DFT results

ωB97M-V//PBE0-D3(BJ) gives the gas-phase reaction AsMe2(OiPr) → AsMe2 + OiPr (remark: not checked against measurements) a ΔH_diss(298 K) of the bond of 303.1 kJ/mol, a Gibbs free energy change of the reaction at 298 K and 1 bar of 249 kJ/mol, a Gibbs free energy change of the reaction at 500 K and 1 bar of 211 kJ/mol and a Gibbs free energy change of the reaction at 700 K and 1 bar of 173 kJ/mol.

r²SCAN-D4//PBE0-D3(BJ) predicts that the gas-phase reaction Zr(OMe)4(NCMe) → Zr(OMe)4 + MeCN (NCMe: acetonitrile) (remark: not checked against measurements) has a ΔH_diss(298 K) of the bond of 29.0 kJ/mol.

ωB97M(2)//PBE0-D3(BJ) predicts that the gas-phase reaction Cu(dmamp) → Cu + dmamp (dmamp: 1-dimethylamino-2-methyl-2-propoxo) (remark: not checked against measurements) has a ΔH_diss(298 K) of the bond of 327.3 kJ/mol.

ωB97M-V//PBE0-D3(BJ) predicts that the gas-phase reaction SnMe3(SH) → SnMe3 + SH (remark: not checked against measurements) has a ΔH_diss(298 K) of the bond of 325.0 kJ/mol, a Gibbs free energy change of the reaction at 298 K and 1 bar of 283 kJ/mol, a Gibbs free energy change of the reaction at 500 K and 1 bar of 254 kJ/mol and a Gibbs free energy change of the reaction at 700 K and 1 bar of 225 kJ/mol.

r²SCAN-D4//PBE0-D3(BJ) predicts that the gas-phase reaction TaF4(SMe) → TaF4 + SMe (remark: not checked against measurements) has a ΔH_diss(298 K) of the bond of 315.2 kJ/mol.

CCSD(T)//PBE0-D3(BJ) gives the gas-phase reaction AlMe3 → AlMe2 + Me (remark: not checked against measurements) a ΔH_diss(298 K) of the bond of 344.5 kJ/mol.

ωB97M(2)//PBE0-D3(BJ) predicts that the gas-phase reaction Ta(NEt)(NEtMe)3 → Ta(NEt)(NEtMe)2 + NEtMe (remark: not checked against measurements) has a ΔH_diss(298 K) of the bond of 389.2 kJ/mol.

ωB97M(2)//PBE0-D3(BJ) gives the gas-phase reaction AlCl2(OiPr) → AlCl(OiPr) + Cl (remark: not checked against measurements) a ΔH_diss(298 K) of the bond of 486.1 kJ/mol.

ωB97M(2)//PBE0-D3(BJ) gives the gas-phase reaction Ir(iPr-amd)(chd) → Ir(chd) + iPr-amd (chd: 1,3-cyclohexadiene, iPr-amd: N,N'-diisopropylacetamidinato) (remark: not checked against measurements) a ΔH_diss(298 K) of the bond of 517.4 kJ/mol.

PBE0-D3(BJ) predicts that the gas-phase reaction CaMe2 → CaMe + Me (remark: not checked against measurements) has a ΔH_diss(298 K) of the bond of 198.3 kJ/mol and a molar reaction entropy Δ_rS_m at 298 K and 1 bar of 115 J/(mol K).

ωB97M(2)//PBE0-D3(BJ) predicts that the gas-phase reaction CoCp(cod) → CoCp + cod (cod: 1,5-cyclooctadiene) (remark: not checked against measurements; far from the other functionals) has a ΔH_diss(298 K) of the bond of 438.5 kJ/mol.

PBE0-D3(BJ) predicts that the gas-phase reaction BHI2 → BI2 + H (remark: not checked against measurements) has a ΔH_diss(298 K) of the bond of 406.2 kJ/mol and a molar reaction entropy Δ_rS_m at 298 K and 1 bar of 117 J/(mol K).

ωB97M-V//PBE0-D3(BJ) gives the gas-phase reaction SiF2(OH)2 → SiF2(OH) + OH (remark: not checked against measurements) a ΔH_diss(298 K) of the bond of 579.8 kJ/mol, a Gibbs free energy change of the reaction at 298 K and 1 bar of 532 kJ/mol, a Gibbs free energy change of the reaction at 500 K and 1 bar of 499 kJ/mol and a Gibbs free energy change of the reaction at 700 K and 1 bar of 467 kJ/mol.

ωB97M-V//PBE0-D3(BJ) predicts that the gas-phase reaction CuCl(PMe3) → CuCl + PMe3 (remark: this method missed its lab check; unsure, as CCSD(T) disagrees) has a ΔH_diss(298 K) of the bond of 208.4 kJ/mol, a Gibbs free energy change of the reaction at 298 K and 1 bar of 164 kJ/mol, a Gibbs free energy change of the reaction at 500 K and 1 bar of 132 kJ/mol and a Gibbs free energy change of the reaction at 700 K and 1 bar of 101 kJ/mol.

r²SCAN-D4//PBE0-D3(BJ) gives the gas-phase reaction Mg(NEt2)2 → Mg(NEt2) + NEt2 (remark: not checked against measurements) a ΔH_diss(298 K) of the bond of 271.3 kJ/mol.

ωB97M(2)//PBE0-D3(BJ) gives the gas-phase reaction InH2Me → InH2 + Me (remark: not checked against measurements) a ΔH_diss(298 K) of the bond of 273.7 kJ/mol.